Computed values

Compound & Case & Method & Remark & Result \\
\hline
otherwise H-terminated Si(111) & reaction BH3(g) → BH2* + H* (dissociative adsorption) at two neighbouring top atoms (bare Si and bare Si), 1.15 nm² cell & r2SCAN+rVV10 & this method missed its lab check on barriers; no saddle was found; the barrier from the intact adsorbed state is unknown & activation barrier relative to the start of the reaction pathway 0.00 eV \\
OH-covered a-SiO2 with 4.1 OH nm⁻² & reaction O-H* + O-Hf(C5H5)(NMe2)2* → (O)2Hf(C5H5)(NMe2)* + HNMe2 (later ligand exchange; following O-H* + HfCp(NMe2)3 → O-Hf(C5H5)(NMe2)2* + HNMe2; the grafted Hf is bonded to one O of the surface), 1.45 nm² cell & rev-vdW-DF2//r2SCAN+rVV10 & r2SCAN+rVV10 missed its lab check on barriers; one patch of a glass that a learned potential made & ΔE‡ 0.35 eV; reverse barrier from the adsorbed products 0.71 eV; overall activation energy, largest rise from any state to a later one, with desorption included 0.50 eV \\